DFT results

1. one Pt atom on free-standing pristine monolayer 1H-MoS2: HSE06+rVV10 on r2SCAN+rVV10 geometries (remark: the same calculation in r2SCAN+rVV10 missed its lab check) binding energy (at its deepest site, against the free atom, positive if bound) 2.88 eV, energy relative to the free atom (at the transition state for passing through) 1.31 eV
2. Cu in Fm-3m, H-S pair (interstitial H and S on Cu's site), 108-site supercell, 2.49 Å apart, sharing no host neighbours, H beside 5 Cu: r2SCAN meta-GGA (remark: not checked against measurements) binding energy (positive if they attract) -0.032 eV
3. aluminum in Fm$\bar{3}$m, Ta_Al-O_i pair, 108-site supercell, 4.31 Å apart, sharing 1 host neighbour, O beside 4 Al: PBEsol on rescaled r2SCAN geometries (remark: not checked against measurements; takes r2SCAN's k-mesh correction, which is too large for this functional; the interaction reaches far, so further shells and periodic images may matter) binding energy (positive if they attract) 0.113 eV
4. one Au atom on free-standing monolayer 1H-MoS2 with a vacancy of one Mo and all its six S neighbours: HSE06+rVV10 on r2SCAN+rVV10 geometries (remark: the same calculation in r2SCAN+rVV10 missed its lab check; the empty opening is metastable) binding energy (at its deepest site, against the free atom, positive if bound) 5.62 eV, energy relative to an adatom on the pristine sheet (at its deepest site) -4.82 eV
5. single Hf atom on free-standing graphene with a C monovacancy whose 3 edge atoms are substituted by N: RPBE on r2SCAN+rVV10 geometries (remark: the same calculation in r2SCAN+rVV10 missed its lab check) binding energy (at its deepest site, against the free atom, positive if bound) 5.54 eV, energy relative to the free atom (at the transition state for passing through) -3.99 eV, energy relative to an adatom on the pristine sheet (at its deepest site) -4.66 eV, energy relative to an adatom on the pristine sheet (at the transition state for passing through) -3.10 eV
6. lone Mg atom on a substrate-free pristine 1T-TiS$_{2}$ single layer: rev-vdW-DF2 on r2SCAN+rVV10 geometries (remark: the same calculation in r2SCAN+rVV10 missed its lab check) binding energy (at its deepest site, against the free atom, positive if bound) 2.43 eV, energy relative to the free atom (at the transition state for passing through) 0.42 eV
7. single Ca adatom on freestanding single-layer h-BN with an N-centred tetravacancy (central N and its three neighbours removed): HSE06+rVV10 on r2SCAN+rVV10 geometries (remark: the same calculation in r2SCAN+rVV10 missed its lab check) binding energy (at its deepest site, against the free atom, positive if bound) 8.50 eV, energy relative to an adatom on the pristine sheet (at its deepest site) -8.28 eV
8. Cu adatom on freestanding 1H-MoS$_{2}$ (monolayer) with a triple S-column vacancy around one ring: HSE06+rVV10 on r2SCAN+rVV10 geometries (remark: the same calculation in r2SCAN+rVV10 missed its lab check) binding energy (at its deepest site, against the free atom, positive if bound) 3.53 eV, energy relative to the free atom (at the transition state for passing through) -2.02 eV, energy relative to an adatom on the pristine sheet (at its deepest site) -2.16 eV, energy relative to an adatom on the pristine sheet (at the transition state for passing through) -0.65 eV
9. single Pd adatom on a free-standing pristine hexagonal SiO$_{2}$ bilayer: RPBE on r2SCAN+rVV10 geometries (remark: the same calculation in r2SCAN+rVV10 missed its lab check) binding energy (at its deepest site, against the free atom, positive if bound) -0.15 eV
10. one Au atom on suspended single-layer 1H-WSe$_{2}$ with two adjacent Se2 double vacancies, each an empty column: rev-vdW-DF2 on r2SCAN+rVV10 geometries (remark: the same calculation in r2SCAN+rVV10 missed its lab check) binding energy (at its deepest site, against the free atom, positive if bound) 2.99 eV, energy relative to the free atom (at the transition state for passing through) -1.70 eV, energy relative to an adatom on the pristine sheet (at its deepest site) -2.13 eV, energy relative to an adatom on the pristine sheet (at the transition state for passing through) -0.84 eV
11. Na adatom on free-standing 1L 1H-MoS$_{2}$ with one V_Mo point defect: r2SCAN+rVV10 (remark: this method missed its lab check) binding energy (at its deepest site, against the free atom, positive if bound) 3.24 eV, energy relative to the free atom (at the transition state for passing through) -2.20 eV, energy relative to bulk Na (at its deepest site) -2.10 eV, energy relative to bulk Na (at the transition state for passing through) -1.07 eV, energy relative to an adatom on the pristine sheet (at its deepest site) -1.74 eV, energy relative to an adatom on the pristine sheet (at the transition state for passing through) -0.71 eV
12. one Ru atom on free-standing graphene with a divacancy whose 4 rim atoms are alternately substituted by N and O: RPBE on r2SCAN+rVV10 geometries (remark: the same calculation in r2SCAN+rVV10 missed its lab check) binding energy (at its deepest site, against the free atom, positive if bound) 3.16 eV, energy relative to an adatom on the pristine sheet (at its deepest site) -2.25 eV
13. one Au atom on free-standing monolayer 1H-WS2 with two neighbouring empty S columns: rev-vdW-DF2 on r2SCAN+rVV10 geometries (remark: the same calculation in r2SCAN+rVV10 missed its lab check; a lower state that displaces an atom of the sheet isn't counted) binding energy (at its deepest site, against the free atom, positive if bound) 3.02 eV, energy relative to an adatom on the pristine sheet (at its deepest site) -2.20 eV
14. Ir in Fm-3m, Al-C pair (Al on Ir's site and interstitial C), 108-site supercell, 3.40 Å apart, sharing 3 host neighbours, C beside 6 Ir: PBEsol on rescaled r2SCAN geometries (remark: not checked against measurements; the interaction reaches far, so further shells and periodic images may matter) binding energy (positive if they attract) 0.170 eV
15. one Pt atom on free-standing monolayer 1H-TaS2 with O in place of one S of the upper face: r2SCAN+rVV10 on rev-vdW-DF2 geometries (remark: this method missed its lab check; noisy, as this method makes the sheet falsely magnetic) binding energy (at its deepest site, against the free atom, positive if bound) 4.66 eV, energy relative to the free atom (at the transition state for passing through) -2.00 eV, energy relative to an adatom on the pristine sheet (at its deepest site) -0.93 eV, energy relative to an adatom on the pristine sheet (at the transition state for passing through) 1.73 eV
16. one cadmium atom on a free-standing, defect-free hexagonal BN monolayer: rev-vdW-DF2 on r2SCAN+rVV10 geometries (remark: the same calculation in r2SCAN+rVV10 missed its lab check) binding energy (at its deepest site, against the free atom, positive if bound) 0.13 eV, energy relative to the free atom (at the transition state for passing through) 10.34 eV
17. isolated Ga atom on a suspended pristine 1H-NbS$_{2}$ monolayer: RPBE on rev-vdW-DF2 geometries (remark: the same calculation in r2SCAN+rVV10 missed its lab check) binding energy (at its deepest site, against the free atom, positive if bound) 2.85 eV, energy relative to the free atom (at the transition state for passing through) 1.31 eV
18. one Cr atom on free-standing monolayer 1H-MoSe2 with a vacancy of one Mo and all its six Se neighbours: rev-vdW-DF2 on r2SCAN+rVV10 geometries (remark: the same calculation in r2SCAN+rVV10 missed its lab check; the empty opening is metastable; a lower state that displaces an atom of the sheet isn't counted) binding energy (at its deepest site, against the free atom, positive if bound) 4.68 eV, energy relative to an adatom on the pristine sheet (at its deepest site) -3.54 eV
19. one Ta atom on a free-standing 1H-MoSe$_{2}$ sheet with an O impurity on one Se site of the upper surface: RPBE on r2SCAN+rVV10 geometries (remark: the same calculation in r2SCAN+rVV10 missed its lab check; the atom pulls one of the sheet's from its place; a lower state that displaces an atom of the sheet isn't counted) binding energy (at its deepest site, against the free atom, positive if bound) 4.87 eV, energy relative to an adatom on the pristine sheet (at its deepest site) -3.17 eV
20. Ga/1T-PtSe$_{2}$ monolayer with one upper-face Se monovacancy (one Ga atom, no substrate): r2SCAN+rVV10 (remark: this method missed its lab check; may not be converged) binding energy (at its deepest site, against the free atom, positive if bound) 3.83 eV, energy relative to the free atom (at the transition state for passing through) -1.98 eV, energy relative to bulk Ga (at its deepest site) -0.80 eV, energy relative to bulk Ga (at the transition state for passing through) 1.05 eV, energy relative to an adatom on the pristine sheet (at its deepest site) -2.07 eV, energy relative to an adatom on the pristine sheet (at the transition state for passing through) -0.22 eV
21. V/1T-PtSe$_{2}$ monolayer with one upper-face Se monovacancy (one V atom, no substrate): HSE06+rVV10 on r2SCAN+rVV10 geometries (remark: the same calculation in r2SCAN+rVV10 missed its lab check; a lower state that displaces an atom of the sheet isn't counted) binding energy (at its deepest site, against the free atom, positive if bound) 4.68 eV, energy relative to an adatom on the pristine sheet (at its deepest site) -1.98 eV
22. isolated Zn atom on a suspended pristine 1H-NbS$_{2}$ monolayer: RPBE on rev-vdW-DF2 geometries (remark: the same calculation in r2SCAN+rVV10 missed its lab check) binding energy (at its deepest site, against the free atom, positive if bound) 0.62 eV, energy relative to the free atom (at the transition state for passing through) 2.65 eV
23. single-atom Zr on a free-standing graphene monolayer with a C divacancy: r2SCAN+rVV10 (remark: this method missed its lab check) binding energy (at its deepest site, against the free atom, positive if bound) 8.13 eV, energy relative to the free atom (at the transition state for passing through) -5.77 eV, energy relative to bulk Zr (at its deepest site) -2.17 eV, energy relative to bulk Zr (at the transition state for passing through) 0.19 eV, energy relative to an adatom on the pristine sheet (at its deepest site) -6.27 eV, energy relative to an adatom on the pristine sheet (at the transition state for passing through) -3.90 eV
24. single Ag atom on unsupported pristine single-layer graphene at 4% equibiaxial tensile strain: RPBE on r2SCAN+rVV10 geometries (remark: the same calculation in r2SCAN+rVV10 missed its lab check) binding energy (at its deepest site, against the free atom, positive if bound) -0.27 eV, energy relative to the free atom (at the transition state for passing through) 10.38 eV
25. Ni single atom on freestanding graphene with a one-hexagon pore whose 6 edge atoms are singly passivated by F: rev-vdW-DF2 on r2SCAN+rVV10 geometries (remark: the same calculation in r2SCAN+rVV10 missed its lab check; a lower state that displaces an atom of the sheet isn't counted) binding energy (at its deepest site, against the free atom, positive if bound) 1.85 eV, energy relative to an adatom on the pristine sheet (at its deepest site) -0.34 eV
26. Mn adatom on free-standing 1L 1H-WSe$_{2}$ with one V_W point defect: HSE06+rVV10 on r2SCAN+rVV10 geometries (remark: the same calculation in r2SCAN+rVV10 missed its lab check) binding energy (at its deepest site, against the free atom, positive if bound) 6.92 eV, energy relative to the free atom (at the transition state for passing through) -6.91 eV, energy relative to an adatom on the pristine sheet (at its deepest site) -6.65 eV, energy relative to an adatom on the pristine sheet (at the transition state for passing through) -6.64 eV
27. single Cu atom on freestanding 1H-TaS$_{2}$ monolayer with an S divacancy formed by removing the top and bottom S atoms of one column: r2SCAN+rVV10 on rev-vdW-DF2 geometries (remark: this method missed its lab check; noisy, as this method makes the sheet falsely magnetic) binding energy (at its deepest site, against the free atom, positive if bound) 3.90 eV, energy relative to the free atom (at the transition state for passing through) -3.00 eV, energy relative to an adatom on the pristine sheet (at its deepest site) -0.65 eV, energy relative to an adatom on the pristine sheet (at the transition state for passing through) 0.24 eV
28. Ag single atom + V_S(top) in free-standing 1H-MoS$_{2}$ monolayer: rev-vdW-DF2 on r2SCAN+rVV10 geometries (remark: the same calculation in r2SCAN+rVV10 missed its lab check) binding energy (at its deepest site, against the free atom, positive if bound) 2.26 eV, energy relative to the free atom (at the transition state for passing through) 3.83 eV, energy relative to an adatom on the pristine sheet (at its deepest site) -1.55 eV, energy relative to an adatom on the pristine sheet (at the transition state for passing through) 4.54 eV
29. single Cs atom on freestanding 1H-WSe$_{2}$ monolayer with an Se divacancy formed by removing the top and bottom Se atoms of one column: RPBE on r2SCAN+rVV10 geometries (remark: the same calculation in r2SCAN+rVV10 missed its lab check) binding energy (at its deepest site, against the free atom, positive if bound) 1.76 eV, energy relative to the free atom (at the transition state for passing through) 5.67 eV, energy relative to an adatom on the pristine sheet (at its deepest site) -1.13 eV, energy relative to an adatom on the pristine sheet (at the transition state for passing through) 6.30 eV
30. W on free-standing 1L h-BN with a single-ring hexavacancy: RPBE on r2SCAN+rVV10 geometries (remark: the same calculation in r2SCAN+rVV10 missed its lab check) binding energy (at its deepest site, against the free atom, positive if bound) 6.37 eV, energy relative to an adatom on the pristine sheet (at its deepest site) -6.48 eV
31. CuAl2 in I4/mcm, Ti-Ti pair (Ti on Al's site), θ phase structure, 96-site supercell, 3.37 Å apart, on lattice sites 3.19 Å apart, sharing 4 host neighbours: r2SCAN meta-GGA (remark: not checked against measurements; may not be converged with the k-mesh) binding energy (positive if they attract) 0.039 eV
32. K/1T-HfSe$_{2}$ monolayer with one upper-face Se monovacancy (one K atom, no substrate): RPBE on r2SCAN+rVV10 geometries (remark: the same calculation in r2SCAN+rVV10 missed its lab check; a site away from the opening is lower) binding energy (at its deepest site, against the free atom, positive if bound) 1.95 eV, energy relative to an adatom on the pristine sheet (at its deepest site) 0.24 eV